crystal	symmetry	method	remark	hole mass (harmonic mean over directions) [m_e]
KAg2InCl6	R-3, No. 148	r²SCAN	doubtful	4.004
B4N2PAs	Pmm2, No. 25	HSE06	doubtful	0.284